Ni2Cu3Al3 [P-62m], neutral Al-on-Ni antisite, 24-atom cell, from the pure elements
functional: r2SCAN+rVV10
defect formation enthalpy ΔHf: 1.54 eV

Ga6PAs2Sb3 [P3m1], O_i^{×} center, cell size N_atoms = 48
functional: OFR2
calculated E_LUMO − E_HOMO: 0.000 eV

ordered Zr2PtPdAl1.5Ga0.5 [Imm2]
functional: r²SCAN
ΔHf: -0.89 eV/atom

FrCrSe2, (11-20) film, slab thickness of about 8 Å, indexed in the ordered cell, Fr atoms nearest the surface replaced with Cs
functional: PBEsol
maximum local spin moment: 3.070 μ_B

IrRuRh3Pt2 [Cm]
functional: PET-OMAD-S (machine-learned potential)
bulk modulus B: 309 GPa

HfTi2Si2 [P4/mbm], (101) surface, 10.5 Å film
functional: r²SCAN
E_surf: 2.45 J m-2

Sc3RuPd2 [P4/mmm], (110) face, d_slab = 9.1 Å
functional: r2SCAN-L
workfunction: 3.85 eV

CaPt3P [I4mm], (100) surface, 8.0 Å film
functional: HSE06
workfunction: 3.90 eV

Pd5Au2Cu [I4/mmm], Cu_Au^{×} center, pure-element reservoirs, 32-atom supercell
functional: SOGGA
remark: doubtful: it includes the strain energy of another functional's geometry
defect formation enthalpy ΔHf: 0.32 eV

MnCl2Br2 [P-1], V_Cl^{×} center, cell size N_atoms = 30
functional: rVV10
average nearest-neighbor outward relaxation at the defect site: 0.207 Å
max. displacement of host atoms: 0.566 Å

half-Heusler NbIrGe, Li_i^{×} center, cell size N_atoms = 24
functional: PBEsol
remark: doubtful: the moment doesn't fit the electron count, so bands are partly filled on this k-mesh
net magnetic moment of the simulation cell (spin only): 0.524 μ_B
maximum local spin moment: 0.054 μ_B

Ga13CN [R3m]
functional: r²SCAN
remark: doubtful: the cell and its end members may not have kept one structure
mixing enthalpy with respect to R-3m Ga13C2 and R-3m Ga13N2: -17.28 meV per atom

ordered HfS0.5Se1.5, V_Se^{×} center (site 2 of 3) in a sheet, cell size N_atoms = 36
functional: r²SCAN
remark: doubtful
net magnetic moment of the simulation cell (spin only): 0.490 μ_B
maximum local spin moment: 0.096 μ_B

ordered Sn0.6Si0.4 [Imma]
functional: r²SCAN
bulk modulus B: 57 GPa

Co2Pt5Ni5 [C2/m], neutral N interstitial, 36-atom cell
functional: optB88-vdW
remark: doubtful
net magnetic moment of the simulation cell (spin only): 23.27 μ_B

CaLaSi2 [Cmcm], (001) face, d_slab = 16.4 Å
functional: r²SCAN
DOS within ~0.2 eV of EF: 0.471 states/eV per atom